Calculated properties

Calculations on SrPb2Te2Se [C2/m] with vdW-DF3-opt2 (remark: doubtful: it includes the strain energy of another functional's geometry) yield an enthalpy of mixing ΔH_mix from the P-3m1 end members SrPb2Te3 and SrPb2Se3 of 4.878 meV atom⁻¹.